{"compound": "TbNiBC", "space_group": "P4/nmm", "method": "r2SCAN", "bulk modulus B [GPa]": 170}
{"compound": "KLiPaCl6", "space_group": "P-31c", "method": "r2SCAN+rVV10", "V/N [Å3/atom]": 29.2}
{"compound": "BiFeO3 (bismuth iron oxide)", "space_group": "R-3c", "method": "r2SCAN", "average spin moment per Fe atom including induced moments [Bohr magnetons]": 4.72}
{"compound": "CsGdCdTe3 (cesium gadolinium cadmium telluride)", "space_group": "Cmcm", "method": "r2SCAN+rVV10", "C44 [GPa]": 8.0, "C55 [GPa]": 17.7, "C66 [GPa]": 14.9}